Calculated properties

Task: estimate the RPBE//rev-vdW-DF2 result for the decomposition AlH(CH3)I* → AlHI* + CH3* on CuAl(001) in its η2 phase (Al/Cu-terminated, axes b < c < a) (remark: this method puts whole depositions too far uphill).
Answer: reaction energy E_rxn, non-interacting separate adsorbates 0.19 eV

Q: What does RPBE//rev-vdW-DF2 give for the dissociation of adsorbed CCHCHCHO into adsorbed CCHCHCO and H on Pt(111) (remark: not checked against measurements)?
A: The reaction energy E_rxn, non-interacting separate adsorbates is -0.77 eV.

Task: estimate the r2SCAN+rVV10//rev-vdW-DF2 result for the reaction CO* → C* + O* on Si-terminated NbSi2(10-12) precovered with 11.7 O per nm² (1.53 nm² cell) (remark: not checked against measurements; the surface itself rearranges; the layer rearranges into a higher form than its reference, and a lower one may exist; the layer has a lower arrangement that the search missed; may include a further rebuilding of the surface).
Answer: reaction energy E_rxn, non-interacting separate adsorbates -1.15 eV

Q: What does RPBE//r2SCAN+rVV10 give for the ligand transfer O* + NbCl5 → O-NbCl4* + Cl*, which hands Cl to a top Y atom (originally bonded to 5 O) on clean bixbyite Y2O3(111) (lateral cell area of 1.94 nm²) (remark: not checked against measurements; the ligand ends on another atom)?
A: The reaction energy ΔEr from the isolated reactants to the product is -2.70 eV and the product energy relative to the isolated reactants, at the most favourable site found is -3.02 eV.

Task: estimate the r2SCAN+rVV10//rev-vdW-DF2 result for the reaction CHCHCCHO* → CHCHCCH* + O* on Ir(100) (remark: not checked against measurements).
Answer: reaction energy E_rxn, non-interacting separate adsorbates 0.09 eV

Task: estimate the r2SCAN+rVV10//rev-vdW-DF2 result for the reaction Al(dmap)I2* → AlI2* + dmap* on Al/Cu-terminated θ-CuAl2(101) (dmap: 1-dimethylamino-2-propoxide) (remark: this method puts whole depositions too far uphill).
Answer: reaction energy E_rxn, non-interacting separate adsorbates 0.19 eV

Task: estimate the rev-vdW-DF2//r2SCAN+rVV10 result for the ligand transfer F* + NbCl5 → Cl* + NbFCl4, which hands Cl to a top Ga atom (originally bonded to 3 F and 2 O) on fluorinated β-Ga2O3(010), with 11.6 F per nm² (1.37 nm² cell) (remark: not checked against measurements; the ligand ends on another atom; the surface is metastable, as it has a lower form).
Answer: ΔE from the most strongly bound state found to the isolated products 1.66 eV

Q: What does RPBE//rev-vdW-DF2 give for the reaction CH3OH* → CH3O* + H* on Mo/Si-terminated tetragonal MoSi2(110) (remark: not checked against measurements)?
A: The reaction energy E_rxn, non-interacting separate adsorbates is -0.24 eV.

Q: What does r2SCAN+rVV10//rev-vdW-DF2 give for the elementary step WOF4* → WOF3* + F* on the Si termination of tetragonal WSi2(112) at 12.1 nm⁻² O precoverage (simulation cell of 1.24 nm² in the surface plane) (remark: this method puts whole depositions too far uphill; the surface itself rearranges; an adsorbed state may be short-lived; it may split as it lands; the layer rearranges into a higher form than its reference, and a lower one may exist; may include a further rebuilding of the surface)?
A: The reaction energy E_rxn, non-interacting separate adsorbates is -1.24 eV.

Q: What does optB88-vdW//rev-vdW-DF2 give for the conversion of adsorbed Si3H8 and adsorbed chlorine into adsorbed SiH3SiH2SiH2 and adsorbed HCl on Si/Ti-terminated Ti5Si3(0001) (remark: not checked against measurements; the program warned about an electronic state; an adsorbate has partly split)?
A: The reaction energy E_rxn, non-interacting separate adsorbates is 1.96 eV.

Task: estimate the RPBE//rev-vdW-DF2 result for amidinate ligand transfer to the Co(0001) surface (CoO(Me-amd)* → CoO* + Me-amd*) (Me-amd: N,N'-dimethylacetamidinate) (remark: this method puts whole depositions too far uphill).
Answer: reaction energy E_rxn, non-interacting separate adsorbates 0.32 eV

Task: estimate the r2SCAN+rVV10 result for the reaction SiH2Cl* → SiH2* + Cl* (decomposition of an adsorbed fragment; the group's Cl moves to a surface Si atom that is three or more bonds from its site, and its Si atom bonds to a surface Si atom that is two bonds from its site) at the two atoms of one dimer (Si-SiH2Cl and Si-Cl) on otherwise clean Si(001)-2×1 with one P atom substituted at the nearest equivalent top-layer site that is not bonded to the site (2.36 nm² slab cell) (remark: not checked against measurements; the reference surface relaxed to a lower form).
Answer: reaction energy to the product, at the best site found -0.83 eV